Relaxed structures from a DFT study of interstitial N at the threading edge (a-type) dislocation in SiC (P63mc)

They can include metastable forms and reference structures, such as a clean host or a free molecule. Learned potentials proposed many of the starting structures, and made any amorphous part.

The defect in the dipole's cell (240 C, 1 N and 240 Si atoms, charge -1), relaxed in r2SCAN:
481
Lattice="13.9724 -16.1839 0.0157 16.7774 16.1839 -0.0009 0 0 10.0766" pbc="T T T"
Si 14.806 -13.962 0.015
Si 13.477 -11.266 0.013
Si 10.409 -11.243 0.018
Si 8.994 -8.576 0.012
Si 7.486 -5.977 0.007
Si 19.756 -5.741 0.013
Si 22.881 -5.74 0.016
Si 3.008 -3.269 0.008
Si 8.907 -3.333 0.006
Si 24.566 -3.052 0.029
Si 21.321 -2.907 0.029
Si 26.488 -0.408 0.034
Si 29.588 -0.441 0.02
Si 19.132 -0.245 0.016
Si 4.045 2.11 0.01
Si 7.649 2.096 0.018
Si 25.444 2.305 0.032
Si 28.476 2.252 0.02
Si 22.538 2.513 0.045
Si 24.176 5.045 0.019
Si 21.182 5.191 0.02
Si 19.65 7.726 0.006
Si 22.726 7.682 0.01
Si 21.201 10.246 0.005
Si 18.17 10.346 0.003
Si 12.041 10.407 0
Si 16.808 13.047 0.004
Si 13.739 13.08 0.006
Si 4.809 -0.772 0.077
Si 7.116 -0.804 0.109
Si 23.316 -0.304 0.076
C 15.958 -0.386 1.847
C 16.805 2.432 1.823
C 14.835 -13.965 1.905
C 10.415 -11.257 1.902
C 13.488 -11.277 1.903
C 16.623 -11.312 1.909
C 8.992 -8.601 1.89
C 12.034 -8.609 1.896
C 15.115 -8.589 1.9
C 18.232 -8.567 1.905
C 21.331 -8.545 1.908
C 7.484 -6.01 1.879
C 10.504 -5.967 1.887
C 13.531 -5.907 1.891
C 16.621 -5.845 1.893
C 22.899 -5.764 1.91
C 19.757 -5.732 1.913
C 5.96 -3.472 1.851
C 8.911 -3.369 1.882
C 3.024 -3.262 1.89
C 11.855 -3.227 1.889
C 14.889 -3.166 1.883
C 18.022 -3.052 1.88
C 24.606 -3.082 1.923
C 21.379 -2.953 1.93
C 7.303 -0.766 1.932
C 4.679 -0.679 1.927
C 1.835 -0.492 1.878
C 10.035 -0.548 1.879
C 12.967 -0.457 1.873
C 26.519 -0.417 1.918
C 29.585 -0.444 1.906
C 18.907 -0.099 1.884
C 4.099 2.1 1.897
C 7.501 2.055 1.9
C 10.773 2.211 1.883
C 28.497 2.248 1.905
C 13.871 2.299 1.862
C 25.458 2.297 1.91
C 22.51 2.437 1.929
C 19.71 2.609 1.864
C 5.817 4.814 1.892
C 8.976 4.883 1.896
C 12.1 4.973 1.881
C 15.146 5.049 1.868
C 24.174 5.012 1.894
C 18.144 5.127 1.868
C 21.176 5.139 1.889
C 22.722 7.649 1.885
C 10.469 7.668 1.89
C 13.559 7.703 1.883
C 16.606 7.728 1.879
C 19.65 7.697 1.882
C 21.201 10.218 1.878
C 18.177 10.335 1.885
C 12.053 10.387 1.892
C 15.135 10.382 1.887
C 16.817 13.034 1.891
C 13.76 13.064 1.896
C 23.388 -0.331 1.957
Si 13.196 -14.861 2.535
Si 11.909 -12.165 2.535
Si 15.011 -12.183 2.528
Si 10.494 -9.497 2.532
Si 13.563 -9.495 2.529
Si 16.67 -9.492 2.526
Si 19.788 -9.509 2.524
Si 9 -6.864 2.526
Si 5.948 -6.82 2.526
Si 12.031 -6.84 2.524
Si 15.098 -6.784 2.522
Si 18.218 -6.71 2.526
Si 21.326 -6.679 2.532
Si 7.457 -4.295 2.516
Si 4.45 -4.248 2.517
Si 10.426 -4.216 2.519
Si 13.418 -4.119 2.516
Si 16.519 -4.03 2.514
Si 26.129 -4.004 2.544
Si 19.735 -3.844 2.546
Si 5.981 -1.77 2.51
Si 8.733 -1.625 2.517
Si 3.192 -1.501 2.536
Si 11.574 -1.44 2.51
Si 14.555 -1.374 2.495
Si 17.595 -1.262 2.472
Si 27.991 -1.344 2.543
Si 5.701 0.982 2.471
Si 9.285 1.172 2.498
Si 2.361 1.257 2.508
Si 12.438 1.317 2.498
Si 15.463 1.392 2.485
Si 26.898 1.351 2.544
Si 18.326 1.619 2.459
Si 4.205 3.916 2.501
Si 7.419 3.894 2.497
Si 10.593 4.016 2.502
Si 13.68 4.089 2.5
Si 25.631 4.062 2.539
Si 16.684 4.18 2.494
Si 22.632 4.195 2.544
Si 19.664 4.301 2.521
Si 8.928 6.721 2.513
Si 12.034 6.776 2.511
Si 15.095 6.817 2.51
Si 21.18 6.849 2.53
Si 24.225 6.752 2.531
Si 18.121 6.853 2.517
Si 19.664 9.419 2.523
Si 10.478 9.491 2.52
Si 13.583 9.488 2.518
Si 16.636 9.478 2.52
Si 18.267 12.083 2.524
Si 15.252 12.152 2.523
Si 17.059 14.808 2.521
Si 22.952 -3.933 2.555
Si 24.872 -1.298 2.562
Si 23.882 1.423 2.561
Si 21 1.629 2.719
Si 21.696 -1.193 2.762
C 20.144 -0.121 2.793
C 5.962 -1.859 4.327
C 17.604 -1.273 4.349
C 13.248 -14.864 4.435
C 11.936 -12.17 4.43
C 15.031 -12.186 4.428
C 10.505 -9.503 4.423
C 13.573 -9.501 4.425
C 16.676 -9.494 4.428
C 19.791 -9.524 4.433
C 9.005 -6.869 4.41
C 12.031 -6.851 4.416
C 5.946 -6.824 4.406
C 15.094 -6.79 4.422
C 18.218 -6.716 4.433
C 21.327 -6.695 4.439
C 4.445 -4.274 4.39
C 7.458 -4.324 4.392
C 10.423 -4.24 4.402
C 13.396 -4.133 4.411
C 16.5 -4.036 4.418
C 26.162 -4.016 4.444
C 19.739 -3.829 4.449
C 8.762 -1.701 4.397
C 3.237 -1.522 4.41
C 11.538 -1.466 4.405
C 14.522 -1.393 4.392
C 28.065 -1.355 4.437
C 24.996 -1.3 4.448
C 5.648 1.059 4.415
C 9.264 1.173 4.415
C 2.401 1.262 4.419
C 12.396 1.306 4.403
C 26.954 1.348 4.437
C 15.439 1.373 4.386
C 23.93 1.423 4.447
C 18.37 1.597 4.353
N 21.145 1.899 4.437
C 4.21 3.925 4.411
C 7.411 3.866 4.411
C 10.581 4.003 4.407
C 13.667 4.071 4.399
C 25.657 4.059 4.434
C 16.681 4.158 4.393
C 22.677 4.245 4.422
C 19.659 4.318 4.402
C 8.924 6.704 4.416
C 12.035 6.759 4.411
C 15.096 6.804 4.405
C 24.24 6.768 4.417
C 18.117 6.852 4.402
C 21.179 6.855 4.407
C 19.662 9.412 4.401
C 10.493 9.465 4.424
C 13.596 9.476 4.415
C 16.644 9.473 4.407
C 15.282 12.142 4.415
C 18.287 12.074 4.404
C 17.117 14.793 4.417
C 22.988 -3.99 4.462
C 22.006 -1.279 4.54
Si 19.045 -0.131 4.728
Si 13.505 -11.283 5.049
Si 16.631 -11.314 5.041
Si 12.04 -8.616 5.047
Si 15.118 -8.592 5.043
Si 18.236 -8.57 5.044
Si 21.332 -8.551 5.046
Si 7.483 -6.027 5.045
Si 10.502 -5.98 5.044
Si 13.524 -5.914 5.039
Si 16.617 -5.844 5.039
Si 19.767 -5.723 5.044
Si 5.956 -3.517 5.046
Si 8.903 -3.422 5.046
Si 3.048 -3.276 5.037
Si 11.83 -3.241 5.035
Si 14.863 -3.171 5.026
Si 18.012 -3.036 5.023
Si 4.795 -0.696 5.002
Si 12.921 -0.474 5.029
Si 15.951 -0.404 5.001
Si 7.498 2.015 5.035
Si 4.1 2.114 5.023
Si 10.759 2.205 5.027
Si 13.861 2.278 5.02
Si 16.842 2.39 5.021
Si 19.722 2.607 5.048
Si 5.817 4.805 5.029
Si 8.971 4.862 5.022
Si 12.098 4.957 5.024
Si 15.149 5.027 5.024
Si 18.14 5.119 5.036
Si 21.179 5.136 5.044
Si 22.721 7.644 5.048
Si 10.475 7.652 5.032
Si 13.564 7.69 5.032
Si 16.608 7.72 5.035
Si 19.647 7.691 5.04
Si 21.198 10.205 5.043
Si 18.185 10.328 5.038
Si 12.067 10.38 5.04
Si 15.149 10.375 5.038
Si 16.849 13.026 5.04
Si 13.795 13.058 5.042
Si 14.866 -13.971 5.052
Si 10.434 -11.265 5.057
Si 9.002 -8.599 5.051
Si 22.915 -5.785 5.056
Si 24.634 -3.077 5.057
Si 21.48 -2.922 5.102
Si 7.278 -1.024 5.096
Si 9.972 -0.564 5.056
Si 1.913 -0.501 5.06
Si 29.653 -0.454 5.061
Si 23.495 -0.372 5.077
Si 26.597 -0.427 5.061
Si 28.534 2.239 5.058
Si 25.493 2.283 5.069
Si 22.605 2.516 5.063
Si 24.204 5.035 5.06
C 19.023 -0.314 6.736
C 14.859 -13.966 6.946
C 13.499 -11.271 6.94
C 16.624 -11.308 6.937
C 10.435 -11.249 6.943
C 9.005 -8.578 6.931
C 12.039 -8.598 6.935
C 15.116 -8.586 6.937
C 18.235 -8.577 6.943
C 21.334 -8.553 6.946
C 7.487 -5.997 6.919
C 10.498 -5.947 6.925
C 13.524 -5.898 6.93
C 16.619 -5.846 6.936
C 19.758 -5.744 6.946
C 5.955 -3.497 6.908
C 8.875 -3.35 6.913
C 3.041 -3.275 6.907
C 11.821 -3.219 6.92
C 14.869 -3.164 6.919
C 18.014 -3.062 6.925
C 5.136 -0.782 6.876
C 6.777 -0.808 6.887
C 9.814 -0.55 6.933
C 2.035 -0.506 6.942
C 12.884 -0.468 6.916
C 15.935 -0.416 6.889
C 29.678 -0.449 6.95
C 4.103 2.115 6.927
C 7.587 2.088 6.932
C 10.801 2.226 6.923
C 28.533 2.247 6.948
C 13.885 2.29 6.908
C 16.88 2.364 6.903
C 19.754 2.588 6.897
C 22.625 2.554 6.914
C 5.829 4.795 6.93
C 8.996 4.897 6.918
C 12.113 4.981 6.916
C 15.167 5.034 6.911
C 18.157 5.124 6.915
C 24.206 5.057 6.94
C 21.181 5.18 6.914
C 10.472 7.675 6.928
C 13.567 7.704 6.923
C 16.612 7.731 6.918
C 19.646 7.716 6.916
C 22.724 7.674 6.923
C 21.197 10.227 6.916
C 18.181 10.343 6.918
C 12.055 10.394 6.934
C 15.144 10.388 6.926
C 16.846 13.036 6.924
C 13.778 13.068 6.932
C 22.885 -5.752 6.96
C 24.599 -3.067 6.96
C 21.331 -2.906 6.994
C 26.603 -0.418 6.955
C 23.574 -0.337 6.96
C 25.509 2.3 6.958
Si 4.581 -2.49 7.547
Si 13.268 -2.256 7.548
Si 16.348 -2.197 7.537
Si 19.544 -2.054 7.51
Si 14.318 0.51 7.535
Si 17.358 0.577 7.478
Si 20.134 0.882 7.508
Si 12.287 3.189 7.544
Si 15.329 3.253 7.537
Si 10.523 5.858 7.548
Si 13.616 5.917 7.547
Si 13.347 -13.05 7.575
Si 16.515 -13.11 7.571
Si 11.985 -10.37 7.572
Si 15.078 -10.389 7.567
Si 18.226 -10.43 7.566
Si 8.961 -10.314 7.579
Si 7.49 -7.711 7.569
Si 10.522 -7.703 7.568
Si 13.567 -7.689 7.564
Si 16.664 -7.667 7.562
Si 19.778 -7.609 7.565
Si 5.958 -5.18 7.565
Si 8.966 -5.096 7.568
Si 11.972 -5.004 7.559
Si 15.03 -4.962 7.554
Si 18.144 -4.878 7.552
Si 24.486 -4.866 7.575
Si 21.319 -4.778 7.584
Si 7.346 -2.546 7.568
Si 10.253 -2.331 7.559
Si 26.249 -2.192 7.579
Si 23.076 -2.082 7.593
Si 3.756 0.341 7.567
Si 8.095 0.337 7.582
Si 0.556 0.446 7.565
Si 11.246 0.45 7.556
Si 25.155 0.529 7.601
Si 28.203 0.477 7.582
Si 22.343 0.846 7.565
Si 5.837 2.927 7.567
Si 9.129 3.09 7.55
Si 27.061 3.169 7.583
Si 24.121 3.322 7.59
Si 18.258 3.388 7.551
Si 21.195 3.484 7.571
Si 7.389 5.773 7.55
Si 16.64 5.978 7.553
Si 19.657 5.999 7.563
Si 22.714 5.961 7.574
Si 21.188 8.514 7.563
Si 8.907 8.591 7.557
Si 12.02 8.596 7.555
Si 15.095 8.617 7.555
Si 18.14 8.598 7.558
Si 19.727 11.163 7.559
Si 13.63 11.289 7.559
Si 16.701 11.267 7.558
Si 18.422 13.905 7.558
Si 15.376 13.962 7.56
C 7.491 -7.696 9.448
C 5.962 -5.15 9.437
C 8.981 -5.079 9.45
C 4.524 -2.476 9.43
C 7.402 -2.505 9.433
C 10.301 -2.307 9.448
C 13.312 -2.24 9.446
C 16.385 -2.185 9.441
C 3.566 0.369 9.436
C 8.289 0.374 9.438
C 11.348 0.473 9.438
C 14.393 0.532 9.426
C 17.454 0.601 9.393
C 20.401 0.893 9.426
C 12.32 3.208 9.441
C 15.358 3.279 9.417
C 18.295 3.396 9.419
C 21.198 3.529 9.434
C 13.625 5.931 9.441
C 16.651 5.986 9.437
C 19.661 6.016 9.441
C 22.715 5.977 9.449
C 21.193 8.527 9.445
C 15.093 8.625 9.448
C 18.137 8.606 9.445
C 19.714 11.169 9.448
C 18.373 13.916 9.449
C 14.431 -15.725 9.465
C 16.486 -13.101 9.475
C 13.31 -13.04 9.47
C 11.969 -10.362 9.465
C 15.067 -10.383 9.469
C 18.225 -10.434 9.473
C 8.944 -10.313 9.46
C 10.52 -7.697 9.456
C 13.567 -7.681 9.461
C 16.665 -7.664 9.464
C 19.775 -7.605 9.473
C 22.877 -7.59 9.475
C 11.985 -4.989 9.454
C 15.043 -4.952 9.453
C 18.152 -4.874 9.457
C 24.473 -4.86 9.477
C 21.313 -4.782 9.489
C 26.202 -2.187 9.48
C 23.021 -2.09 9.499
C 19.572 -2.046 9.463
C 25.021 0.546 9.496
C 28.12 0.488 9.474
C 22.028 0.849 9.45
C 5.841 2.884 9.464
C 9.159 3.106 9.458
C 27.021 3.181 9.47
C 24.073 3.315 9.469
C 7.388 5.772 9.458
C 10.531 5.869 9.453
C 12.017 8.605 9.453
C 13.613 11.296 9.455
C 16.685 11.277 9.452
C 15.33 13.969 9.455
Si 16.022 -0.386 10.039
Si 16.924 2.381 10.026
Si 16.608 -11.303 10.088
Si 12.033 -8.592 10.086
Si 15.112 -8.579 10.083
Si 18.234 -8.571 10.083
Si 21.333 -8.543 10.086
Si 10.505 -5.941 10.082
Si 13.536 -5.886 10.077
Si 16.629 -5.833 10.074
Si 5.956 -3.434 10.065
Si 11.858 -3.2 10.077
Si 14.905 -3.146 10.068
Si 18.047 -3.047 10.061
Si 1.902 -0.496 10.072
Si 9.953 -0.526 10.076
Si 12.969 -0.446 10.064
Si 10.853 2.239 10.068
Si 13.936 2.308 10.052
Si 19.813 2.57 10.08
Si 5.828 4.795 10.069
Si 9.01 4.911 10.072
Si 12.13 4.994 10.065
Si 15.182 5.047 10.06
Si 18.179 5.124 10.071
Si 10.475 7.687 10.071
Si 13.567 7.715 10.07
Si 16.615 7.734 10.074
Si 15.131 10.396 10.077

The host after the guest has left (240 C and 240 Si atoms), relaxed in r2SCAN:
480
Lattice="13.9724 -16.1839 0.0157 16.7774 16.1839 -0.0009 0 0 10.0766" pbc="T T T"
Si 14.798 -13.965 0.015
Si 13.47 -11.269 0.013
Si 16.603 -11.307 0.015
Si 10.404 -11.243 0.01
Si 18.232 -8.578 0.013
Si 21.335 -8.549 0.016
Si 19.756 -5.75 0.022
Si 22.882 -5.745 0.02
Si 3.008 -3.265 0.007
Si 8.908 -3.33 0.009
Si 11.859 -3.203 0.008
Si 18.047 -3.051 0.01
Si 24.565 -3.056 0.026
Si 21.321 -2.914 0.036
Si 9.956 -0.527 0.007
Si 26.48 -0.41 0.026
Si 29.581 -0.442 0.018
Si 4.041 2.108 0.013
Si 7.655 2.095 0.024
Si 28.467 2.249 0.015
Si 25.437 2.305 0.019
Si 9.016 4.907 0.003
Si 10.48 7.683 0
Si 12.043 10.404 0.002
Si 16.806 13.049 0.004
Si 13.737 13.078 0.005
Si 4.809 -0.769 0.077
Si 7.119 -0.802 0.112
Si 23.307 -0.302 0.063
C 19.683 2.666 1.811
C 14.825 -13.967 1.905
C 10.408 -11.258 1.895
C 13.481 -11.279 1.903
C 16.62 -11.315 1.912
C 8.994 -8.594 1.885
C 12.032 -8.61 1.896
C 15.113 -8.592 1.905
C 18.232 -8.572 1.912
C 21.335 -8.549 1.915
C 7.487 -6.004 1.876
C 10.506 -5.965 1.888
C 13.533 -5.908 1.897
C 16.624 -5.846 1.904
C 22.902 -5.77 1.917
C 19.761 -5.74 1.922
C 5.961 -3.467 1.851
C 8.915 -3.366 1.884
C 3.023 -3.257 1.889
C 11.861 -3.228 1.896
C 14.898 -3.169 1.897
C 18.04 -3.05 1.909
C 24.606 -3.086 1.92
C 21.394 -2.972 1.935
C 7.31 -0.764 1.935
C 4.681 -0.676 1.928
C 1.831 -0.491 1.879
C 10.047 -0.549 1.886
C 12.99 -0.462 1.887
C 16.012 -0.396 1.883
C 26.516 -0.421 1.912
C 29.579 -0.445 1.904
C 23.414 -0.339 1.945
C 18.972 -0.093 1.862
C 4.095 2.1 1.9
C 7.508 2.056 1.905
C 10.791 2.208 1.893
C 28.485 2.245 1.903
C 13.901 2.291 1.878
C 25.448 2.294 1.903
C 16.854 2.415 1.853
C 22.574 2.498 1.865
C 5.819 4.811 1.897
C 8.984 4.879 1.903
C 12.114 4.967 1.889
C 15.165 5.04 1.875
C 24.18 5.03 1.879
C 18.15 5.139 1.862
C 21.182 5.161 1.869
C 10.475 7.664 1.896
C 13.566 7.698 1.887
C 16.608 7.731 1.878
C 19.65 7.708 1.874
C 22.726 7.661 1.875
C 21.201 10.225 1.874
C 18.175 10.34 1.882
C 12.054 10.384 1.895
C 15.135 10.383 1.887
C 16.813 13.036 1.89
C 13.757 13.062 1.895
C 20.454 -0.013 2.193
Si 21.051 1.634 2.294
Si 13.185 -14.862 2.534
Si 11.901 -12.167 2.531
Si 15.005 -12.186 2.529
Si 10.49 -9.497 2.527
Si 13.559 -9.498 2.53
Si 16.667 -9.497 2.531
Si 19.79 -9.514 2.531
Si 9.001 -6.858 2.524
Si 5.949 -6.808 2.521
Si 12.03 -6.841 2.527
Si 15.097 -6.788 2.529
Si 18.217 -6.719 2.534
Si 21.329 -6.688 2.539
Si 7.459 -4.289 2.516
Si 4.451 -4.241 2.516
Si 10.428 -4.214 2.522
Si 13.42 -4.121 2.525
Si 16.523 -4.033 2.529
Si 26.13 -4.007 2.542
Si 5.985 -1.766 2.511
Si 8.739 -1.623 2.52
Si 3.191 -1.497 2.535
Si 11.586 -1.441 2.519
Si 14.583 -1.378 2.511
Si 17.681 -1.255 2.514
Si 24.885 -1.301 2.549
Si 27.988 -1.346 2.539
Si 5.698 0.986 2.475
Si 9.297 1.171 2.505
Si 2.354 1.258 2.51
Si 12.461 1.312 2.509
Si 26.886 1.349 2.537
Si 15.5 1.383 2.502
Si 23.872 1.42 2.544
Si 18.394 1.595 2.479
Si 4.203 3.914 2.505
Si 7.424 3.892 2.502
Si 10.604 4.012 2.51
Si 13.697 4.084 2.508
Si 25.625 4.064 2.528
Si 16.708 4.174 2.499
Si 22.639 4.233 2.521
Si 19.677 4.331 2.504
Si 8.934 6.716 2.519
Si 12.042 6.772 2.516
Si 15.105 6.813 2.512
Si 24.227 6.766 2.521
Si 18.125 6.862 2.512
Si 21.182 6.87 2.518
Si 19.664 9.429 2.519
Si 10.481 9.487 2.523
Si 13.586 9.485 2.519
Si 16.637 9.482 2.518
Si 18.266 12.089 2.523
Si 15.251 12.153 2.522
Si 17.055 14.81 2.52
Si 19.742 -3.862 2.555
Si 22.957 -3.944 2.552
Si 21.732 -1.186 2.656
C 5.961 -1.854 4.328
C 13.219 -14.865 4.433
C 11.918 -12.175 4.426
C 15.021 -12.189 4.429
C 10.496 -9.508 4.419
C 13.566 -9.505 4.426
C 16.672 -9.499 4.433
C 19.793 -9.526 4.44
C 9.002 -6.871 4.407
C 12.028 -6.854 4.418
C 5.946 -6.814 4.401
C 15.092 -6.796 4.429
C 18.216 -6.725 4.441
C 21.329 -6.695 4.446
C 4.443 -4.267 4.388
C 7.459 -4.319 4.392
C 10.423 -4.24 4.406
C 13.398 -4.136 4.42
C 16.5 -4.046 4.433
C 26.151 -4.011 4.444
C 8.764 -1.697 4.402
C 3.232 -1.517 4.411
C 11.545 -1.467 4.414
C 14.535 -1.4 4.407
C 28.029 -1.352 4.435
C 17.639 -1.297 4.402
C 24.915 -1.297 4.442
C 5.645 1.062 4.417
C 9.282 1.174 4.422
C 2.389 1.263 4.42
C 12.432 1.303 4.414
C 26.892 1.345 4.431
C 15.511 1.367 4.401
C 23.788 1.427 4.427
C 18.553 1.53 4.383
C 4.207 3.924 4.415
C 7.417 3.865 4.417
C 10.595 4.001 4.414
C 13.689 4.065 4.408
C 16.721 4.134 4.395
C 25.632 4.053 4.422
C 22.642 4.237 4.394
C 19.701 4.29 4.379
C 8.928 6.702 4.422
C 12.04 6.759 4.416
C 15.109 6.793 4.407
C 18.132 6.839 4.396
C 24.228 6.761 4.407
C 21.178 6.876 4.394
C 19.66 9.421 4.397
C 10.485 9.477 4.429
C 13.596 9.474 4.417
C 16.646 9.469 4.406
C 15.275 12.143 4.415
C 18.282 12.08 4.402
C 17.102 14.797 4.417
C 19.73 -3.85 4.461
C 22.966 -3.946 4.464
C 21.771 -1.194 4.516
Si 13.494 -11.288 5.049
Si 16.626 -11.319 5.045
Si 8.994 -8.602 5.045
Si 12.034 -8.62 5.047
Si 15.114 -8.6 5.048
Si 7.483 -6.021 5.043
Si 10.499 -5.981 5.045
Si 13.522 -5.92 5.046
Si 16.613 -5.858 5.05
Si 5.956 -3.513 5.046
Si 8.903 -3.419 5.049
Si 3.045 -3.271 5.036
Si 11.831 -3.244 5.042
Si 14.864 -3.181 5.042
Si 4.793 -0.693 5.003
Si 12.925 -0.476 5.043
Si 15.94 -0.405 5.034
Si 18.942 -0.178 5.045
Si 7.505 2.017 5.042
Si 4.095 2.115 5.027
Si 10.777 2.204 5.036
Si 13.897 2.277 5.033
Si 16.931 2.374 5.032
Si 19.946 2.576 5.026
Si 5.819 4.801 5.034
Si 8.978 4.859 5.029
Si 12.11 4.955 5.032
Si 15.173 5.014 5.03
Si 24.183 5.024 5.044
Si 18.173 5.1 5.028
Si 21.18 5.166 5.027
Si 10.476 7.654 5.037
Si 13.572 7.685 5.035
Si 16.618 7.713 5.034
Si 19.647 7.703 5.035
Si 22.722 7.656 5.04
Si 21.197 10.213 5.039
Si 18.184 10.335 5.036
Si 12.066 10.38 5.042
Si 15.149 10.374 5.039
Si 16.843 13.029 5.04
Si 13.787 13.059 5.042
Si 14.851 -13.972 5.052
Si 10.418 -11.27 5.05
Si 18.234 -8.58 5.051
Si 21.335 -8.557 5.053
Si 22.906 -5.769 5.062
Si 19.763 -5.745 5.055
Si 18.011 -3.076 5.051
Si 24.626 -3.078 5.064
Si 21.411 -2.929 5.098
Si 7.277 -1.022 5.1
Si 9.975 -0.564 5.063
Si 1.905 -0.499 5.06
Si 29.633 -0.452 5.061
Si 23.404 -0.35 5.063
Si 26.554 -0.426 5.06
Si 28.501 2.237 5.054
Si 25.421 2.286 5.057
Si 22.422 2.518 5.053
C 14.847 -13.969 6.946
C 10.423 -11.253 6.936
C 13.49 -11.276 6.939
C 16.619 -11.312 6.941
C 9.001 -8.577 6.925
C 12.034 -8.601 6.934
C 15.112 -8.592 6.941
C 18.233 -8.584 6.95
C 7.487 -5.991 6.917
C 10.496 -5.947 6.926
C 13.523 -5.902 6.936
C 16.617 -5.854 6.947
C 5.955 -3.492 6.907
C 3.039 -3.271 6.906
C 8.875 -3.348 6.915
C 11.822 -3.222 6.927
C 14.869 -3.17 6.933
C 18.013 -3.075 6.949
C 5.134 -0.779 6.877
C 6.777 -0.805 6.89
C 9.816 -0.55 6.94
C 2.028 -0.505 6.942
C 12.884 -0.472 6.929
C 29.664 -0.45 6.948
C 15.927 -0.421 6.915
C 18.957 -0.315 6.897
C 23.536 -0.342 6.94
C 4.099 2.114 6.929
C 7.593 2.088 6.938
C 10.813 2.223 6.931
C 28.515 2.242 6.942
C 13.903 2.284 6.921
C 25.485 2.293 6.939
C 16.901 2.355 6.905
C 19.77 2.595 6.888
C 22.607 2.559 6.91
C 5.83 4.791 6.935
C 9.002 4.894 6.925
C 12.123 4.977 6.923
C 15.18 5.028 6.915
C 18.169 5.127 6.902
C 24.196 5.06 6.921
C 21.182 5.193 6.897
C 10.475 7.675 6.933
C 13.573 7.701 6.925
C 16.617 7.731 6.916
C 19.647 7.725 6.909
C 22.724 7.684 6.914
C 21.196 10.234 6.912
C 18.18 10.348 6.916
C 12.053 10.394 6.936
C 15.144 10.388 6.926
C 16.841 13.038 6.923
C 13.771 13.067 6.932
C 21.336 -8.557 6.952
C 19.754 -5.754 6.957
C 22.881 -5.746 6.963
C 24.589 -3.067 6.963
C 21.308 -2.897 6.995
C 26.58 -0.423 6.951
Si 4.58 -2.487 7.547
Si 17.313 0.588 7.544
Si 20.116 0.91 7.538
Si 15.344 3.25 7.545
Si 18.269 3.395 7.53
Si 16.65 5.98 7.549
Si 13.335 -13.054 7.572
Si 16.508 -13.113 7.573
Si 11.977 -10.374 7.569
Si 15.072 -10.395 7.569
Si 18.224 -10.437 7.571
Si 8.955 -10.312 7.567
Si 7.49 -7.704 7.564
Si 10.519 -7.703 7.566
Si 13.564 -7.695 7.567
Si 16.661 -7.676 7.57
Si 19.777 -7.62 7.574
Si 5.958 -5.175 7.564
Si 8.966 -5.092 7.568
Si 11.971 -5.007 7.564
Si 15.027 -4.97 7.565
Si 18.139 -4.893 7.571
Si 24.485 -4.869 7.579
Si 21.311 -4.785 7.591
Si 7.346 -2.543 7.57
Si 10.253 -2.331 7.564
Si 13.266 -2.262 7.56
Si 16.343 -2.207 7.56
Si 26.242 -2.195 7.579
Si 19.528 -2.079 7.571
Si 23.062 -2.087 7.594
Si 3.752 0.342 7.569
Si 8.097 0.336 7.587
Si 0.547 0.444 7.565
Si 11.247 0.447 7.567
Si 14.312 0.504 7.557
Si 25.134 0.526 7.586
Si 28.188 0.473 7.578
Si 22.327 0.853 7.557
Si 5.837 2.924 7.572
Si 9.136 3.088 7.558
Si 12.298 3.186 7.554
Si 27.045 3.165 7.571
Si 24.112 3.33 7.562
Si 21.195 3.506 7.57
Si 7.392 5.767 7.557
Si 10.53 5.855 7.555
Si 13.625 5.914 7.551
Si 19.66 6.011 7.553
Si 22.714 5.973 7.561
Si 21.189 8.524 7.558
Si 8.907 8.588 7.561
Si 12.023 8.594 7.558
Si 15.099 8.617 7.555
Si 18.141 8.605 7.555
Si 19.726 11.169 7.557
Si 13.63 11.287 7.56
Si 16.7 11.27 7.557
Si 18.419 13.907 7.558
Si 15.371 13.961 7.56
C 8.944 -10.306 9.449
C 7.493 -7.689 9.442
C 5.963 -5.145 9.435
C 8.983 -5.075 9.45
C 4.524 -2.473 9.43
C 7.404 -2.502 9.435
C 3.563 0.368 9.438
C 8.295 0.374 9.443
C 11.355 0.47 9.448
C 14.4 0.524 9.448
C 17.435 0.613 9.418
C 20.392 0.917 9.416
C 22.02 0.862 9.437
C 15.372 3.272 9.43
C 24.085 3.332 9.436
C 18.284 3.41 9.394
C 21.197 3.551 9.421
C 13.635 5.927 9.446
C 16.655 5.99 9.433
C 19.661 6.027 9.43
C 22.718 5.989 9.435
C 21.194 8.535 9.439
C 15.095 8.626 9.447
C 18.137 8.613 9.441
C 19.713 11.174 9.446
C 18.369 13.917 9.449
C 14.423 -15.727 9.465
C 16.479 -13.105 9.477
C 13.3 -13.044 9.468
C 11.964 -10.365 9.462
C 15.062 -10.387 9.471
C 18.224 -10.439 9.478
C 10.521 -7.695 9.454
C 13.565 -7.683 9.464
C 16.664 -7.669 9.472
C 19.776 -7.61 9.481
C 11.987 -4.99 9.459
C 15.045 -4.956 9.464
C 18.153 -4.877 9.475
C 24.471 -4.863 9.48
C 21.311 -4.784 9.494
C 10.305 -2.307 9.453
C 13.317 -2.244 9.457
C 16.391 -2.187 9.462
C 26.197 -2.189 9.479
C 19.574 -2.051 9.493
C 23.012 -2.09 9.498
C 25.005 0.545 9.483
C 28.108 0.484 9.471
C 5.842 2.882 9.469
C 9.168 3.103 9.466
C 12.333 3.203 9.452
C 27.011 3.178 9.461
C 7.392 5.767 9.464
C 10.539 5.865 9.459
C 8.907 8.592 9.465
C 12.02 8.602 9.456
C 13.612 11.296 9.456
C 16.683 11.279 9.45
C 15.325 13.969 9.454
Si 16.936 2.384 10.046
Si 19.796 2.601 10.031
Si 8.994 -8.57 10.083
Si 12.029 -8.593 10.085
Si 15.108 -8.584 10.087
Si 7.487 -5.97 10.082
Si 10.505 -5.939 10.083
Si 13.534 -5.89 10.084
Si 16.628 -5.84 10.085
Si 5.956 -3.429 10.066
Si 14.906 -3.151 10.081
Si 1.898 -0.495 10.072
Si 12.972 -0.452 10.078
Si 16.028 -0.392 10.071
Si 19.125 -0.232 10.073
Si 10.863 2.236 10.078
Si 13.948 2.302 10.067
Si 22.556 2.54 10.057
Si 5.829 4.79 10.074
Si 12.139 4.991 10.073
Si 15.192 5.046 10.064
Si 18.181 5.136 10.063
Si 24.178 5.059 10.08
Si 21.185 5.215 10.081
Si 13.573 7.713 10.073
Si 16.617 7.739 10.072
Si 19.65 7.737 10.075
Si 22.728 7.694 10.078
Si 21.201 10.254 10.078
Si 15.132 10.397 10.076
Si 18.17 10.352 10.077
